First-principles data

Calculations on a surface W atom (bonded to 10 W, and to F of the adsorbate; level with the adsorbate-free surface's top heavy atom; one of 4 alike) beside reacted NF3 (split into N (on W) and 3 × F (on W)) on pristine tungsten (110) substrate (coverage 0.88 per nm²) with r2SCAN ΔSCF on r2SCAN+rVV10 geometries (remark: its lab check passed, but had no case like this; other products may be lower) yield a BE(W 4f7/2) relative to the Fermi edge with single-line experimental calibration of 31.39 eV, a W 4f7/2 binding energy shift relative to the substrate peak of 0.00 eV, an initial-state contribution to the W 4f7/2 core-level shift relative to the substrate peak of 0.13 eV and a final-state relaxation term in BE(W 4f7/2) − BE(substrate W 4f7/2) of -0.13 eV.